First-principles data

(112̄0) Nb₄NiInC₂ surface [P6̄m2], 6.2 Å film / r2SCAN+rVV10 / theoretical bandgap energy: 0.0 eV
Ba₂CdB₂O₆, (100)-oriented slab, about 8 Å thick, with Ca for the outermost Ba / PBEsol / theoretical bandgap energy: 2.5 eV
Ti₂Al₃, (100)-oriented slab, about 8 Å thick ({110} on the underlying cubic axes), with Ge for the outermost Al / EV93 / theoretical bandgap energy: 0.0 eV
(110) Au₂AgAl surface [P4/mmm], 6.6 Å film / HSE06 / theoretical bandgap energy: 0.0 eV
(112̄0) Pb₂SnSSe₂ surface [P3̄m1], 8.5 Å film / HSE06 / theoretical bandgap energy: 1.4 eV
CaCu4Zn4 [I4/m], (101) surface, 7.6 Å film / HSE06 / theoretical bandgap energy: 0.0 eV
ZrPt2S6 [C2/m], sheet, 2 layers / HSE06+D3 (remark: doubtful: the cells may differ in a second way, such as a distortion that only some of them made, so their differences needn't come from the stated change) / theoretical bandgap energy: 2.0 eV
(010) MgPd₃P surface [P2₁/m], 3.9 Å film / PBEsol / theoretical bandgap energy: 0.0 eV
HfTiNbN₃ [P3m1] / MS0 / theoretical bandgap energy: 0.0 eV
BaAuGe₂ [Cmcm] / TM / theoretical bandgap energy: 0.0 eV
Pb₃Nb₂O₈ [R3̄m] / PBEsol / theoretical bandgap energy: 2.9 eV; vs experiment: Pb3Nb2O8 (phase not stated): band gap 2.72 eV
Mg2LaPd [Cmcm], (001) surface, 12.4 Å film / HSE06 / theoretical bandgap energy: 0.0 eV
(112̄0) NiAs-type TiS surface, 14.4 Å film / HSE06 / theoretical bandgap energy: 0.0 eV
Mg2Cd3SeTe4 [R3m], (11-20) surface, 4.5 Å film / HSE06 / theoretical bandgap energy: 3.1 eV
In3Ga2P4Sb [Cm], (010) surface, 8.2 Å film / HSE06 / theoretical bandgap energy: 1.8 eV
LaAu₆ [C2/c] / r2SCAN+SOC / theoretical bandgap energy: 0.0 eV
Cs2CaI3Cl [Immm] / HSE06 / theoretical bandgap energy: 5.1 eV
Pd₂AgCuIn [R3m] / r2SCAN / theoretical bandgap energy: 0.0 eV
ordered In₀.₅Al₀.₅Se [Pmn2₁] / r2SCAN / theoretical bandgap energy: 1.4 eV
(001) CrPd₄ surface [I4/m], 3.9 Å film / r2SCAN+SOC (remark: not the ground state) / theoretical bandgap energy: 0.0 eV
SrNi₂In₂ [C2/m] / r2SCAN / theoretical bandgap energy: 0.0 eV
CoPt₅, (110)-oriented slab, about 8 Å thick ({100} on the underlying cubic axes), with Fe for the outermost Co / PBEsol / theoretical bandgap energy: 0.0 eV
(110) full-Heusler Rh₂NiSn surface, 4.3 Å film / PBEsol+DMFT / theoretical bandgap energy: 0.0 eV
(112̄0) Rh₂Au₃Zn₄ surface [P3̄m1], 8.6 Å film / r2SCAN / theoretical bandgap energy: 0.0 eV